Calculated properties

We ran DFT-PBEsol on the (001) surface plane of face-centered cubic Ir (thickness t = 5.8 Å) and found that its DOS near EF (about ±0.2 eV) is 1.179 states/eV per atom.
When the (010) surface of Ta6CN5 (Amm2) (9.1 Å film) is calculated with DFT-PBE, the DOS near EF (about ±0.2 eV) is 0.476 states/eV per atom.
We ran DFT-PBEsol on the (11-20) surface plane of manganese nickel telluride MnNiTe2 (R-3m) (thickness t = 3.8 Å) (remark: doubtful) and found that its DOS near EF (about ±0.2 eV) is 0.788 states/eV per atom, its spin polarization near EF is 76.41 % and its maximum local spin moment is 3.823 μ_B.
When the (11-20) surface plane of Co2AsI (P-6m2) (thickness t = 9.0 Å) is calculated with BLYP, the DOS near EF (about ±0.2 eV) is 1.023 states/eV per atom.
When the Ti-Mo compound TiMo (P21/m) is calculated with DFT-PBE, the DOS near EF (about ±0.2 eV) is 1.166 states/eV per atom.
When a (111) film of Ni (about 10 Å thick, with Fe for the outermost Ni) is calculated with DFT-PBE, the DOS near EF (about ±0.2 eV) is 1.399 states/eV per atom, the spin polarization near EF is -67.82 % and the maximum local spin moment is 2.559 μ_B.
When Cr (Im-3m) is calculated with DFT-PBEsol, the DOS near EF (about ±0.2 eV) is 0.680 states/eV per atom and the mean Fermi speed is 5.373 10⁵ m/s.
We ran DFT-PBE on the (001) surface plane of tetragonal WSi2 (I4/mmm) (thickness t = 15.6 Å) and found that its DOS near EF (about ±0.2 eV) is 0.362 states/eV per atom.
We ran RPBE on the (110) surface of CsCl-type SiRu (Pm-3m) (6.2 Å film) and found that its DOS near EF (about ±0.2 eV) is 0.521 states/eV per atom.
We ran DFT-PBEsol on the (11-20) surface plane of Bi-Pd compound BiPd (P63/mmc) (thickness t = 8.5 Å) (remark: doubtful) and found that its DOS near EF (about ±0.2 eV) is 0.571 states/eV per atom.
When the (010) surface plane of CoNiGeSi (Pmn21) (thickness t = 10.5 Å) is calculated with DFT-PBE, the DOS near EF (about ±0.2 eV) is 0.677 states/eV per atom.
We ran DFT-PBEsol on the (110) surface plane of fcc Ru (thickness t = 5.3 Å) and found that its DOS near EF (about ±0.2 eV) is 1.363 states/eV per atom.
We ran DFT-PBEsol on a (010) film of NiCu2 (about 7 Å thick) (remark: doubtful) and found that its DOS near EF (about ±0.2 eV) is 0.813 states/eV per atom.
When a sheet of 1T-CrTe2 (P-3m1) (1 layer) is calculated with revPBE, the DOS near EF (about ±0.2 eV) is 0.580 states/eV per atom, the spin polarization near EF is 66.19 % and the maximum local spin moment is 2.684 μ_B.
We ran DFT-PBE on fcc Pd and found that its DOS near EF (about ±0.2 eV) is 2.242 states/eV per atom and its mean Fermi speed is 2.797 10⁵ m/s.
When the (010) surface of Lu2AlGaB8 (Amm2) (9.2 Å film) is calculated with DFT-r2SCAN, the DOS near EF (about ±0.2 eV) is 0.328 states/eV per atom.
We ran DFT-r2SCAN on the (11-20) surface of CdGePAs (R3m) (6.1 Å film) and found that its DOS near EF (about ±0.2 eV) is 0.388 states/eV per atom.
When the (110) surface plane of Hf (Fm-3m) (thickness t = 4.7 Å) is calculated with DFT-PBEsol, the DOS near EF (about ±0.2 eV) is 1.422 states/eV per atom.
When the (0001) surface plane of 2H-Au (thickness t = 12.0 Å) is calculated with rSCAN, the DOS near EF (about ±0.2 eV) is 0.298 states/eV per atom.
When a sheet of 1T-NbS2 (P-3m1) (1 layer) is calculated with DFT-PBEsol, the DOS near EF (about ±0.2 eV) is 0.608 states/eV per atom.
When the (11-20) surface plane of titanium tantalum carbide TiTaC2 (R-3m) (thickness t = 7.7 Å) is calculated with DFT-PBEsol, the DOS near EF (about ±0.2 eV) is 0.346 states/eV per atom.
When the (110) surface plane of InZrCN (P4/mmm) (thickness t = 4.6 Å) is calculated with DFT-PBE (remark: doubtful), the DOS near EF (about ±0.2 eV) is 0.086 states/eV per atom.
When the (100) surface plane of Co-Ni-Cu compound Co2NiCu (I4/mmm) (thickness t = 5.1 Å) is calculated with DFT-PBEsol, the DOS near EF (about ±0.2 eV) is 1.456 states/eV per atom, the spin polarization near EF is -73.16 % and the maximum local spin moment is 1.843 μ_B.
When the (001) surface of MnP-type NiSi (Pnma) (5.5 Å film) is calculated with DFT-PBE, the DOS near EF (about ±0.2 eV) is 0.619 states/eV per atom.